Computed values

With harmonic transition-state theory on RPBE//rev-vdW-DF2, we obtain for *SiCl2I2 → *SiCl2I + *I on t-MoSi2(112) (tetragonal phase, Si-terminated) a log₁₀(k_−1/s⁻¹), reverse step, per site with θ = 1 for each reacting adsorbate, T = 300 °C of -0.5 and a log10 of the reaction probability per incident gas molecule at 300 °C of -6.5.